First-principles data

Formula	Symmetry	Theory	GH [GPa]	Young's modulus (Voigt–Reuss–Hill average) [GPa]	Voigt-Reuss-Hill Poisson ratio ν_VRH	Aggregate compressional wave velocity VP [km/s]	Polycrystalline transverse sound velocity [km/s]	Debye temperature derived from elastic moduli [K]
orthorhombic ordered Cd0.5Mg0.5Se	Pmc21	PET-OMat-S (machine-learned potential)	15.55	41.69	0.341	3.865	1.899	208.1